Computed values

1. Cd4S2SeTe (Pm, no. 6): r2SCAN+rVV10 density ρ 6.416 g/cc, average nearest-neighbor distance 2.679 Å, lattice constant a 3.946 Å, unit-cell edge length b 3.945 Å, unit-cell parameter c 11.98 Å, cell angle beta (conventional cell) 90.00 deg
2. InGaPSb (Pmm2, no. 25): PBEsol density ρ 5.216 g/cc, average nearest-neighbor distance 2.519 Å, lattice constant a 4.186 Å, unit-cell edge length b 4.251 Å, unit-cell parameter c 6.035 Å, mean distance d_avg of the 4 nearest atoms from the P site 2.507 Å
3. Ge (Ia-3, no. 206): PBE density ρ 5.480 g/cc, average nearest-neighbor distance 2.480 Å, lattice constant a 7.061 Å, mean distance d_avg of the 4 nearest atoms from the Ge site 2.526 Å; vs observed: density = 5846 kg/m³ (δ, cubic, metastable, decompressed from high pressure), a = 6.932 Å (BC8, 298 K, metastable, recovered from high pressure, powder X-ray diffraction)
4. Suzuki-type Na6MnCl8, -3% [110] uniaxial strain: PBEsol density ρ 2.317 g/cc, average nearest-neighbor distance 2.651 Å, shortest Mn–neighbor distance in the first coordination shell 2.522 Å, maximum first-shell Mn–neighbour separation r_max 2.526 Å, mean ε_trans 0.835 %
5. Nb3MoS7Se (P3m1, no. 156): PBE+D3(BJ) density ρ 5.014 g/cc, average nearest-neighbor distance 2.461 Å, lattice constant a 3.280 Å, unit-cell parameter c 24.10 Å, mean distance d_avg of the 6 nearest atoms from the Nb site 2.479 Å
6. LaNbO4 (P-4m2, no. 115): PBE density ρ 6.378 g/cc, average nearest-neighbor distance 2.159 Å, lattice constant a 3.644 Å, unit-cell parameter c 5.801 Å, mean distance d_avg of the 4 nearest atoms from the La site 2.288 Å; vs observed: LaNbO4 (monoclinic, C2/c): density = 5.906 g/cm³ (powder, X-ray density, XRD unit cell)
7. CuBiV2O7 (C2, no. 5): PBEsol density ρ 5.527 g/cc, average nearest-neighbor distance 1.785 Å, lattice constant a 6.873 Å, unit-cell edge length b 8.696 Å, unit-cell parameter c 4.932 Å, cell angle beta (conventional cell) 97.52 deg
8. NiCoB2 (Pmn2_1, no. 31): PBE density ρ 7.287 g/cc, average nearest-neighbor distance 1.955 Å, lattice constant a 2.987 Å, unit-cell edge length b 5.426 Å, unit-cell parameter c 3.916 Å, mean distance d_avg of the 7 nearest atoms from the Ni site 2.165 Å
9. HfZrIn6 (I4mm): PBEsol density ρ 9.209 g/cc, average nearest-neighbor distance 3.028 Å, lattice constant a 4.282 Å, unit-cell parameter c 18.86 Å, mean distance d_avg of the 12 nearest atoms from the In site 3.132 Å
10. WHfSTe3 (P-3m1, no. 164): rev-vdW-DF2 density ρ 8.425 g/cc, average nearest-neighbor distance 2.699 Å, lattice constant a 3.605 Å, unit-cell parameter c 27.22 Å, mean distance d_avg of the 6 nearest atoms from the Hf site 2.715 Å
11. LuFeTe3 (Pm-3m): PBE density ρ 7.474 g/cc, average nearest-neighbor distance 2.787 Å, lattice constant a 5.147 Å, mean distance d_avg of the 12 nearest atoms from the Lu site 3.639 Å
12. FeMnB8 (P2/m, no. 10): PBEsol density ρ 4.606 g/cc, average nearest-neighbor distance 1.764 Å, lattice constant a 4.527 Å, unit-cell edge length b 2.966 Å, unit-cell parameter c 5.296 Å, cell angle beta (conventional cell) 90.05 deg